Calculated properties

r²SCAN+D3(BJ) predicts that BaSbSe2F (P21/c, No. 14) has a formation energy of -1.94 eV/atom.